Tm4O4(BO3)Cl (P21/c), Mg on Tm's site, site 4e at 0.32 0.61 0.78 | DD-RSH-CAM (remark: 4f levels left out) | ε(2+/1+) − Ev 1.59 eV | Ec − ε(2+/1+) 6.48 eV | ε(1+/1-) − Ev 2.28 eV | Ec − ε(1+/1-) 5.79 eV
cubic magnesium nickel oxide (Mg₃NiO₄) (Pm3̄m, no. 221), (310) surface plane, top layer NiO (out of MgNiO₂), then a half-occupied layer of Mg₂O₂ and MgNiO₂, from the bulk band edges | HSE | electron affinity 1.11 eV